DFT results

Q: What does TASK give for Ge substituting for Zn near the a-HfO2/a-InGaZn4O7 interface (1.7 Å into the a-InGaZn4O7 from interface 1) (remark: one site in one model; shallow levels aren't counted)?
A: The stable defect charge from VBM to CBM of amorphous InGaZn4O7 is 2 e.

Q: What does HSE06 give for interstitial C near the a-Al2O3/a-InGaZn4O7 interface (5.7 Å into the amorphous InGaZn4O7 from interface 2, bonded to 3 O at charge +4, bonded to 1 In + 2 O at charge +2) (remark: one site in one model; shallow levels aren't counted; includes a wider rearrangement of the stack; its depth differs with its charge)?
A: The stable defect charge from VBM to CBM of amorphous InGaZn4O7 is 4 e.